{"compound": "dititanium nitride", "space_group": "P4_2/mnm, No. 136", "system": "Ga in solid solution, rich limits set by the pure elements or spontaneous vacancies, ignoring other compounds", "method": "RPBE on r²SCAN geometries", "remark": "the same calculation in r2SCAN missed its lab check; this route is in doubt", "activation energy for Ti-vacancy-mediated diffusion at equilibrium under Ti-rich conditions, referenced to the most stable site [eV]": 5.72, "activation energy for Ti-vacancy-mediated diffusion at equilibrium under N-rich conditions, referenced to the most stable site [eV]": 3.45}